| Crystal | Space group | Method | Result |
|---|---|---|---|
| ZrCu<sub>2</sub>Zn(211) | Fm-3m | PBE | workfunction 4.0 eV |
| KBF4 | I41/a | r2SCAN+U, at the ground state's structure | estimated 5d level depth (E<sub>C</sub> − E_5d) of divalent europium 1.70 eV |